Computed values

zinc-blende SiGe, Fᵢ–Sb(Si) center, an ordered alloy, charge 0, atom: Ge with 3 Si at 2.39 to 2.41 Å, 1 Sb at 2.63 Å and 1 F at 3.06 Å, 2.6 Å from the defect by r2SCAN ΔSCF (remark: such values missed their lab check; one k-point can split like atoms by about 0.3 eV) => ΔEB(Ge 2p) relative to the perfect crystal 0.20 eV, initial-state component of the germanium 2p XPS chemical shift, referenced to the defect-free host 0.24 eV, screening contribution to the Ge 2p binding-energy shift with respect to the pristine crystal -0.04 eV